Calculated properties

DFT-HSE06 run on RuOs3B4 [P-6m2] finished: theoretical energy band gap = 0.00 eV
DFT-r2SCAN run on Zn2Si5O12 [P21] finished: theoretical energy band gap = 4.44 eV
DFT-HSE06 run on CuW2N3 [P-3m1] (remark: without spin-orbit coupling) finished: theoretical energy band gap = 0.05 eV
DFT-r2SCAN run on Hf5N7Sc2 [No. 166], spin-restricted finished: theoretical energy band gap = 0.00 eV
r2SCAN+rVV10 run on PRhS [No. 1] finished: theoretical energy band gap = 1.62 eV
DFT-HSE06 run on Co3Ga3O8 [No. 212] finished: theoretical energy band gap = 3.96 eV
DFT-HSE06 run on MgGe3N4 [P212121] finished: theoretical energy band gap = 2.96 eV
DFT-HSE06 run on KNa5O2S6V2 [No. 11] finished: theoretical energy band gap = 2.86 eV